First-principles data

r²SCAN gives neutral Pt on the Mg site in Mg3Y3IrPt2 in P31m (27-atom supercell, elemental reference states) a formation energy E_f of -0.60 eV.
PBEsol predicts that a neutral Y interstitial in Y3Sc3In2N8 in Pm (32-atom supercell, elemental reference states) has a formation energy E_f of 7.57 eV.
MACE-MPA-0 (machine-learned potential) predicts that a neutral Ni interstitial in fcc Ni (27-atom supercell, elemental reference states) has a formation energy E_f of 5.30 eV.
AM05 gives a neutral W-on-Hf antisite (site 1 of 2) in Hf2WIrO8 in Cmm2 (24-atom cell, from the pure elements) (remark: doubtful: it includes the strain energy of another functional's geometry) a formation energy E_f of 5.72 eV.
mBEEF gives a neutral Co interstitial in Co2Al2Ge in P-3m1 (30-atom supercell, elemental reference states) (remark: doubtful: it includes the strain energy of another functional's geometry) a formation energy E_f of -1.33 eV.
PET-OMat-S (machine-learned potential) predicts that a neutral Se vacancy (site 1 of 3) in Ga8TeSe3S4 in Pm (32-atom cell, from the pure elements) (remark: doubtful: it includes the strain energy of another functional's geometry) has a formation energy E_f of 2.54 eV.
PBEsol predicts that a neutral S-site vacancy (next to 3 In) in In3GaSeS3 in Pm (32-atom supercell, elemental reference states) (remark: doubtful: it relaxed to a cell whose proportions differ from the given one's by over 8%) has a formation energy E_f of 2.17 eV.
r²SCAN predicts that a neutral Hf vacancy in HfZr2TiN4 in C2/m (32-atom cell, from the pure elements) has a formation energy E_f of 2.53 eV.
PET-MAD-S 1.6 (machine-learned potential) gives neutral In on the Ge site (site 3 of 3) in Ba2InGa3Ge4 in P-4m2 (30-atom supercell, elemental reference states) a formation energy E_f of -0.31 eV.
r²SCAN gives a neutral C interstitial in Zr6CO in R32 (32-atom supercell, elemental reference states) a formation energy E_f of -1.70 eV.
PBEsol predicts that a neutral Ti interstitial in Nb3TiC2Ge2 in P3m1 (32-atom supercell, elemental reference states) has a formation energy E_f of 1.88 eV.
OFR2 gives a neutral Sb interstitial in ScSb in P63/mmc (Sb-rich case, periodic cell with 32 atoms) (remark: doubtful: it includes the strain energy of another functional's geometry) a formation energy E_f of 2.34 eV.
r²SCAN gives a neutral O-site vacancy (site 1 of 3) in Ruddlesden-Popper SrGd2Al2O7 (48-atom supercell, elemental reference states) a formation energy E_f of 7.29 eV.
r²SCAN predicts that a neutral In-site vacancy in ZrCoZnIn in F-43m (32-atom supercell, elemental reference states) has a formation energy E_f of 0.99 eV.
PBEsol predicts that a neutral Ba-site vacancy in Ba2Zr6O13 in C2/m (42-atom supercell, elemental reference states) has a formation energy E_f of 1.42 eV.
rev-vdW-DF2 gives a neutral La vacancy (8-fold site) in La2Pt3PdSn2 in P3m1 (32-atom cell, from the pure elements) (remark: doubtful: it includes the strain energy of another functional's geometry) a formation energy E_f of 4.36 eV.